Calculated properties

Q: What does G0W0@ωB97X-D3(BJ)//ωB97X-D3(BJ) give for gaseous GeCl3(dmae) (name: trichloro(2-dimethylaminoethoxy)germane) (remark: not checked against measurements)?
A: The binding energy of occupied level 24 (counted from the highest, with levels of like energy grouped) is 25.5 eV, the binding energy of occupied level 25 (counted from the highest, with levels of like energy grouped) is 29.8 eV and the binding energy of occupied level 26 (counted from the highest, with levels of like energy grouped) is 31.3 eV.